Calculated properties

Task: estimate the r²SCAN result for cubic copper cobalt sulfide (CuCo2S4) (space group Fd-3m).
Answer: minimum Cu–S interatomic distance 2.24 angstrom and minimum Co–S interatomic distance 2.25 angstrom